| formula | symmetry | system | functional | remark | result |
|---|---|---|---|---|---|
| chlorinated (-111)-oriented slab of monoclinic HfO2 with 9.2 × 10¹⁴ chlorine atoms per cm² | - | top Hf atom (originally bonded to 4 O and 3 Cl) carrying 2 CH3 (the surface has 2 Cl fewer), lateral cell area of 1.31 nm² | r2SCAN+rVV10 | includes the strain of a crowded layer | atomic charge of Hf from Bader analysis 2.36 e; combined Bader charge of the ligands -0.99 e; outward atomic displacement of Hf 2.90 Å; minimum Hf-surface bond length 2.41 Å; remaining back-bond count of the Hf atom to the surface 4 |
| cubic TiSrO3 | Pm-3m | Hf substitutional on Sr | r2SCAN meta-GGA | - | hafnium Bader net charge at a total defect charge of +2 2.68 e |
| (100) HfF4 | - | top Hf atom (originally bonded to 6 F) carrying 1 THF, lateral cell area of 1.52 nm² | r2SCAN+rVV10 | - | atomic charge of Hf from Bader analysis 2.91 e; combined Bader charge of the ligands 0.13 e; outward atomic displacement of Hf 0.09 Å; minimum Hf-surface bond length 2.07 Å; remaining back-bond count of the Hf atom to the surface 5 |
| fluorinated (-111)-oriented slab of monoclinic HfO2 with 18.3 × 10¹⁴ fluorine atoms per cm² | - | top Hf atom (originally bonded to already come out onto the surface, 6.3 Å from its site, and has 6 F) carrying 2 C2H5 (the surface has 2 F fewer), with surface reconstruction, 1.31 nm² surface cell | r2SCAN+rVV10 | the surface has many rebuilt forms, and lower ones may exist; the surface is metastable, as it has a lower form | atomic charge of Hf from Bader analysis 2.57 e; combined Bader charge of the ligands -1.03 e; outward atomic displacement of Hf 0.07 Å; minimum Hf-surface bond length 2.19 Å; remaining back-bond count of the Hf atom to the surface 3 |